{"compound": "MgO", "space_group": "Fm-3m", "system": "N on O's site, charge -1", "method": "DFT-r2SCAN", "remark": "such values missed their lab check, which had only other elements; the frozen core may make Mg's shifts 10 to 20% too large", "initial-state Mg 2p binding-energy shift from the perfect crystal (mean over 6 atoms 2.1 Å from the defect's centre) [eV]": -0.92}